{"compound": "BaMg₂AuSi", "space_group": "#42", "method": "LDA", "calculated Eg [eV]": 0.00}
{"compound": "ZrRuCoGa (110)", "space_group": "#216", "system": "8.6 Å thin film", "method": "HSE06", "calculated Eg [eV]": 0.00}
{"compound": "MgYAl (10-10)", "space_group": "#194", "system": "8.7 Å thin film", "method": "HSE06", "calculated Eg [eV]": 0.00}
{"compound": "Ca₃IrAl₃Si₂ (10-10)", "space_group": "#189", "system": "11.8 Å thin film", "method": "HISS+SOC", "calculated Eg [eV]": 0.00}
{"compound": "La₂Pd₆Sn (10-11)", "space_group": "#164", "system": "15.4 Å thin film", "method": "HSE06", "calculated Eg [eV]": 0.00}
{"compound": "ordered K₀.₅Rb₀.₅AgO₂", "space_group": "#38", "method": "SCAN", "calculated Eg [eV]": 1.36}
{"compound": "NbRu₂Fe (110)", "space_group": "#123", "system": "4.4 Å thin film", "method": "HSE06", "calculated Eg [eV]": 0.00}
{"compound": "4H-Ge (10-11)", "system": "4.2 Å layer with hydrogen surface passivation", "method": "HSE06", "calculated Eg [eV]": 2.58}